First-principles data

MACE-MPA-0 (machine-learned potential) predicts that Ag<sub>3</sub>Sr in P6<sub>3</sub>/mmc has a Debye temperature from elastic wave velocities of 154.6 K. HSE06 predicts that Al<sub>3</sub>As<sub>2</sub>Ga<sub>3</sub>P<sub>4</sub> in P3m1 has a Debye temperature from elastic wave velocities of 444.5 K. PBEsol gives CGeO<sub>4</sub> in I-4 a Debye temperature from elastic wave velocities of 475.4 K. HSE06 predicts that ClF<sub>3</sub>H<sub>2</sub>K<sub>6</sub> in Cm has a Debye temperature from elastic wave velocities of 290.9 K. PBEsol predicts that CuInTe<sub>2</sub> (copper indium ditelluride) in Pmn2<sub>1</sub> has a Debye temperature from elastic wave velocities of 185.4 K. As measured, CuInTe2 (chalcopyrite, I-42d) has a Debye temperature of 195 K. SevenNet-l3i5+D3(BJ) (machine-learned potential) gives In4AlPAs4 in Cm a Debye temperature from elastic wave velocities of 248.8 K. HSE06 predicts that Mo<sub>5</sub>Ti in Cmmm has a Debye temperature from elastic wave velocities of 475.7 K. r2SCAN predicts that CaCu<sub>4</sub>O<sub>6</sub>Sr in P2<sub>1</sub>/m has a Debye temperature from elastic wave velocities of 308.8 K. r2SCAN gives chalcopyrite BeGeN<sub>2</sub> a Debye temperature from elastic wave velocities of 874.1 K. r2SCAN gives BiISr<sub>2</sub> in R-3m a Debye temperature from elastic wave velocities of 155.9 K. PET-MAD-S 1.6 (machine-learned potential) gives STeY<sub>2</sub> in R3m a Debye temperature from elastic wave velocities of 318.4 K. vdW-DF3-opt2 predicts that Al<sub>2</sub>TaZn in I4/mmm has a Debye temperature from elastic wave velocities of 438.3 K.